{"formula": "SiH₃SiH₂SiH₂ on tetragonal WSi₂(112), Si-terminated, precovered with CH₃ (4.8 nm⁻²)", "case": "A = 1.24 nm²", "xc": "rev-vdW-DF2", "minimum adsorbate–surface Si–W distance [Å]": 2.63, "nearest-neighbour distance from adsorbate Si to surface Si [Å]": 2.81, "d_max(Si-H) within the adsorbate [Å]": 1.51, "maximum Si–Si bond distance in the adsorbate [Å]": 2.37}